Calculated properties

DFT-r2SCAN run on AlIn₆P₄As₃ (No. 8), neutral antisite As on the P sublattice (site 4 of 4), 42-atom cell, from the pure elements finished: formation enthalpy = 0.06 eV
DFT-HSE06 run on ordered AlP₀.₂₅As₀.₇₅ (112̄0) surface (No. 156), 4.0 Å film finished: average distance from each atom to its closest neighbor = 2.358 Å, vertical distance between the film's topmost and bottommost nuclei = 2.458 Å, separation of the closest pair of atoms = 2.292 Å
DFT-HSE06 run on ordered Si₂Se₀.₇₅S₀.₂₅ (No. 8) (remark: doubtful: it includes the strain energy of another functional's geometry) finished: ΔH_mix relative to Si₂Se (Cmcm) and Si₂S (Cmcm) = -0.058 meV per atom
DFT-HSE06 run on Ru₃MoTi₄ (No. 123), Nb-for-Ti substitution (next to 8 Ru), 1 in 16 finished: density of electronic states g(E) within roughly 0.4 eV on either side of the Fermi level = 0.425 states/eV per atom
HISS run on Ta3WMn2, (101) film, about 12 Å thick ({310} on the underlying cubic axes), with Fe for the outermost Mn finished: calculated band-gap energy = 0.00 eV
DFT-HSE06 run on AuMn₂C (No. 166) finished: calculated band-gap energy = 0.00 eV
DFT-r2SCAN run on SnCu₂Sc₂ (101) surface (No. 127), 6.2 Å film finished: average distance from each atom to its closest neighbor = 2.544 Å, vertical distance between the film's topmost and bottommost nuclei = 5.409 Å, separation of the closest pair of atoms = 2.381 Å
M06-SX run on Ti2Cr2GaS8 (Imm2), Se substituting for S (next to 2 Cr, 1 Ga and 1 Ti), 1 in 16 finished: net spin magnetic moment per cell = 14 μ_B, max. atomic spin moment m_s = 3.163 μ_B